Computed values

crystal	case	method	remark	result
gas-phase fragmentation of CHF₂CHF₂ into two identical CHF₂ units	parent molecule: 1,1,2,2-tetrafluoroethane	PBE0-D3(BJ)//ωB97X-D3(BJ)	not checked against measurements	0 K bond dissociation energy 3.79 eV
freestanding HfO₂ membrane with (-111) faces and 5 cation layers, derived from the monoclinic P21/c polymorph	HCl coverage of 1 per 44 Å² on each side	r2SCAN+rVV10	not checked against measurements	cation sublattice layer spacing L1–L2 (L1 at the surface, both faces averaged) 3.118 Å; cation sublattice layer spacing L2–L3 (L1 at the surface, both faces averaged) 3.136 Å